## amorphous GaZnO_x (Ga/Zn = 1/5), Zn atom (bonded to 3 O; to 4 O without the defect; 3.96 Å from the defect) at interstitial H (charge -1; as a hydroxyl; nearest metals Zn at 2.4 Å, Zn at 2.5 Å, Zn at 2.5 Å, Zn at 2.6 Å and Ga at 2.8 Å)
r²SCAN results
remark: not checked against measurements; a learned potential made the glass; metals trap two of the electrons, and in HSE06 such forms are almost never as stable as charge +1; includes a lasting rearrangement of the glass; without the cell's charged background, about 0.2 eV higher per unit of positive charge; with the core hole its sign may differ
initial-state chemical shift of the Zn 1s binding energy from its mean in the defect-free film: 0.43 eV
initial-state chemical shift of the Zn 1s XPS binding energy from the same atom's defect-free value: 0.47 eV

## indium phosphide (InP) in F-43m, phosphorus recoil atom, bonded to 4 In, 144-atom cell at 0 K, kicked along [0.75 0.4 1], 54° from pointing at a bonded neighbour, on a line that passes 1.4 Å from the P atom 3.9 Å ahead, one trajectory after a recoil of 10.9 eV
RPBE on r2SCAN geometries results
remark: not checked against measurements
stored energy E_stored of the displacement damage after structural relaxation: 2.88 eV